[DFT (r2SCAN)] tetragonal MnPt9Ge2 [P4/mmm]: mean Bader basin volume (Mn) = 9.6 Å³, mean Bader basin volume (Pt) = 16.5 Å³, mean Bader basin volume (Ge) = 11.9 Å³
[DFT (r2SCAN)] CaAgAu4In2 [R-3m]: mean Bader charge (Ca) = 1.44 e, mean Bader charge (Ag) = 0.19 e, mean Bader charge (Au) = -0.74 e, mean Bader charge (In) = 0.67 e
[DFT (r2SCAN)] orthorhombic Mg2Zr3PdPt2Al [Amm2]: states at Fermi level with spin-orbit coupling = 0.56 per eV per atom
[r2SCAN+rVV10] rhombohedral La7BiBr12 [R-3m]: states at Fermi level with spin-orbit coupling = 0.25 per eV per atom